ZnCdTe2 [P-4m2], +1.5% uniaxial strain along [110] / DFT (LDA) / electron effective mass: 0.06 m0
Nb$_3$TiS$_4$Se$_4$ [No. 156] / HISS / calculated band gap E$_g$: 0.00 eV
Pt$_2$RuW$_2$Si$_4$ [No. 156] / r2SCAN+rVV10 / ΔH$_f$: -0.14 eV/atom
Al$_5$RhZr [No. 123], biaxial ε$_∥$ = -1.6%, (100) plane / DFT-PBEsol / atomic volume: 16.3 Å³ per atom
Pd$_3$CoIr$_4$Sr$_8$ [No. 160] / DFT-PBEsol / ΔH$_f$: -0.20 eV/atom
fcc Ar [No. 225], under 2 GPa / HSE06+D3 / electron effective mass: 0.51 m0; vs measured: Ar (solid, Fm-3m) at ambient pressure: electron mass = 0.45 m_e (from Wannier series of CH3I impurity, impurity exciton spectra)
delafossite AlAgO$_2$ [No. 166] / DFT-r2SCAN / bulk modulus B$_0$: 175 GPa
Fe7Sn [I4/mmm], -1% uniaxial strain along [001] / DFT-PBEsol / strain averaged over the two transverse directions: 0.402 %